formula  symmetry  case  theory  remark  result
trigonal Mg2CaAsP  P3m1  1 + 1 superlattice  PBEsol  -  hole effective mass (harmonic mean over directions) 0.291 m_e; arithmetic mean of the Voigt and Reuss shear moduli 40.54 GPa; E_Hill 98.21 GPa; max. Γ phonon freq. (computed cell) 309.2 1/cm; Hill-averaged Poisson ratio 0.211; isotropic aggregate VP 6.146 km s⁻¹
orthorhombic Ga5NP4  Imm2  -  PBEsol  doubtful: the gap is so narrow that the bands may be inverted  hole effective mass (harmonic mean over directions) 0.335 m_e
monoclinic InKRb2Br4  P2/m  -  r2SCAN+rVV10+SOC  doubtful  hole effective mass (harmonic mean over directions) 1.849 m_e
rhombohedral KBrCl2  R-3m  -  LDA  -  hole effective mass (harmonic mean over directions) 1.366 m_e; arithmetic mean of the Voigt and Reuss shear moduli 6.74 GPa; E_Hill 18.25 GPa; c11 30.72 GPa; c12 19.11 GPa
LiCdInSe3  Cm  -  PBEsol  -  hole effective mass (harmonic mean over directions) 0.364 m_e; arithmetic mean of the Voigt and Reuss shear moduli 13.54 GPa; E_Hill 36.22 GPa; Hill-averaged Poisson ratio 0.337; isotropic aggregate VP 3.348 km s⁻¹
trigonal Ag2SrSe2  P-3m1  -  LDA  -  hole effective mass (harmonic mean over directions) 0.151 m_e
rhombohedral BSiPN4  R3  -  PBEsol  -  hole effective mass (harmonic mean over directions) 1.144 m_e; arithmetic mean of the Voigt and Reuss shear moduli 87.03 GPa; E_Hill 229.8 GPa; c11 444.8 GPa; c12 121.4 GPa
orthorhombic Cd2ZnBeSeTe3  Amm2  -  r2SCAN+SOC  -  hole effective mass (harmonic mean over directions) 0.219 m_e; energy relative to the composition-weighted average of Be2Cd2SeTe3 and Zn2Cd2SeTe3 in their Amm2 forms -8.412 meV atom⁻¹
rhombohedral Zn2CdBeSe4  R3m  -  r2SCAN  -  hole effective mass (harmonic mean over directions) 0.402 m_e
rhombohedral Ga3AlMg2O8  R-3m  -  v2-sregTM  -  hole effective mass (harmonic mean over directions) 1.438 m_e
monoclinic Hf2SiGe3N8  C2/m  -  TM  doubtful: the gap is so narrow that the bands may be inverted  hole effective mass (harmonic mean over directions) 0.416 m_e
monoclinic ordered InSe0.5S0.5  P2/m  -  r2SCAN+D3(BJ)  -  hole effective mass (harmonic mean over directions) 0.274 m_e; max. Γ phonon freq. (computed cell) 295.2 1/cm; energy relative to the composition-weighted average of InS and InSe in their R-3m forms 2.668 meV atom⁻¹
KNaLiSb  R3m  -  PBEsol  doubtful: the gap is so narrow that the bands may be inverted  hole effective mass (harmonic mean over directions) 0.491 m_e
tetragonal ZnAu2Cl4  I-42m  -  PBEsol  doubtful  hole effective mass (harmonic mean over directions) 3.640 m_e
monoclinic AlGaMgSe2Te2  C2  -  r2SCAN  doubtful  hole effective mass (harmonic mean over directions) 0.427 m_e
tetragonal Ag2SbAlTe4  I-4  -  r2SCAN+D3(BJ)-ATM  -  hole effective mass (harmonic mean over directions) 0.448 m_e